Simulation summary

vacancy-ordered double perovskite Cs₂HfBr₆ (space group Fm-3m); PET-MAD-S 1.6 (machine-learned potential); formation energy from the elements: -2.05 eV atom⁻¹ [expt.: formation enthalpy = -1793 kJ/mol (298 K)]
trigonal TiTaSi₃C₅ (space group P3m1); PBEsol; K0: 201 GPa
CoB2O4 (space group C2/c); MS-B86bl (remark: not the ground state); formation energy from the elements: -1.84 eV atom⁻¹
tetragonal LaAgOSe (space group P4/nmm), [001] axis strained uniaxially by +1%; r2SCAN; mean lateral strain ε_lat: -0.248 %
rhombohedral Be₂CdZn₂S₅ (space group R3m), (11-20) plane strained biaxially by +3%, remaining dimensions unchanged; HSE06 (remark: without LO-TO splitting); maximum zone-center phonon frequency (no LO-TO splitting): 601 cm⁻¹
trigonal Zr₆CN₅ (space group P-31m), at the lattice parameters of Nb₆CN₅; rSCAN; density of electronic states g(E) within roughly 0.4 eV on either side of the Fermi level: 0.273 states/eV per atom
orthorhombic FeRu₃Ga₁₂ (space group Amm2), (001) in-plane biaxial strain of +2.4%; r2SCAN (remark: without LO-TO splitting); maximum zone-center phonon frequency (no LO-TO splitting): 337 cm⁻¹
beta-KrF₂, under an applied pressure of 1.5 GPa; BEEF-vdW (remark: without LO-TO splitting); maximum zone-center phonon frequency (no LO-TO splitting): 505 cm⁻¹
trigonal ordered Ga₀.₅Al₀.₅N (space group P3m1), under an applied pressure of 3 GPa; PET-OMAD-S (machine-learned potential); isotropic average of the lattice thermal conductivity tensor at 300 K: 172.8 W/(m K); lattice thermal conductivity perpendicular to the c axis at 300 K: 198.9 W/(m K); c-axis lattice thermal conductivity at 300 K: 120.6 W/(m K); isotropic average of the lattice thermal conductivity tensor at 300 K in the absence of isotopic disorder: 187.8 W/(m K)
ScTiZr6Cu4 (space group I4mm), +1.2% biaxial strain in the (001) plane; PBEsol; calculated Eg: 0.00 eV
rhombohedral Hf₂SnN (space group R3m); PET-OMat-S (machine-learned potential) (remark: without LO-TO splitting); maximum zone-center phonon frequency (no LO-TO splitting): 477 cm⁻¹
cubic CrMn₂Ga (space group Fm-3m); AM05 (remark: doubtful); wavenumber of the lowest-lying optical phonon at the Brillouin zone centre (negative if imaginary): 132.6 cm⁻¹
tetragonal MgAg₂SnSe₄ (space group I-42m); PET-OMAD-S (machine-learned potential); K0: 50 GPa
monoclinic ordered Sc₀.₇₅In₀.₂₅N (space group C2/m); r2SCAN; ⟨dNN⟩ (In site, 6-fold coordination): 2.323 angstrom
orthorhombic WAlS₄ (space group Cmmm), sheared by +5.4% between the [100] and [001] axes; r2SCAN (remark: without LO-TO splitting); maximum zone-center phonon frequency (no LO-TO splitting): 471 cm⁻¹
tetragonal GaNbO₄ (space group I-4); r2SCAN; formation energy from the elements: -2.44 eV atom⁻¹
tetragonal GaGe (space group P4/nmm), at the lattice parameters of SnGe; HSE12s (remark: doubtful); density of electronic states g(E) within roughly 0.2 eV on either side of the Fermi level: 0.428 states/eV per atom; ⟨vF⟩: 10.72 10⁵ m/s
LaAlTe2 (space group Pm), -3.6% uniaxial strain along [001], other dimensions held; PBEsol; strain energy: 14.35 meV/atom; uniaxial stress (tension positive): -4.757 GPa
monoclinic Ca₂AlGaO₅ (space group Cm); SCAN+rVV10; energy of mixing ΔE_mix (reference states: Ca₂Al₂O₅ and Ca₂Ga₂O₅, both in space group Fmmm): 0.826 meV/atom
tetragonal In₂AlNAs₂ (space group I-4m2); PET-OMAD-S (machine-learned potential) (remark: without LO-TO splitting); maximum zone-center phonon frequency (no LO-TO splitting): 420 cm⁻¹
orthorhombic CrB; HSE12s (remark: without LO-TO splitting); maximum zone-center phonon frequency (no LO-TO splitting): 849 cm⁻¹
rhombohedral Ba₂OsBiO₆ (space group R-3), uniaxially strained by +1.5% along [1-100], zero transverse strain; B3LYP (remark: not the ground state); maximum local spin moment: 1.692 μB; strain energy: 2.066 meV/atom; uniaxial stress (tension positive): 2.814 GPa
tetragonal Ca₂PtH₄ (space group I4/mmm); PET-OMAD-S (machine-learned potential); wavenumber of the lowest-lying optical phonon at the Brillouin zone centre (negative if imaginary): 121.5 cm⁻¹
rhombohedral Sc₆AlN₇ (space group R-3); HSE06; calculated smallest direct gap: 2.417 eV